Calculated properties

formula & space group & case & functional & lowest zone-center optical phonon frequency (negative if imaginary) [cm⁻¹] \\
\hline
Cs2KOCl & P4/mmm & - & GGA-PBEsol & -48.84 \\
TaIr$_2$ & Cmcm & - & PET-OMat-S (machine-learned potential) & 87.33 \\
Ba$_3$ZnN$_2$O & P4/mmm & - & r²SCAN & 53.46 \\
GePTe3 & R-3 & +1.5% biaxial strain in the (0001) plane & DFT-LDA & 58.23 \\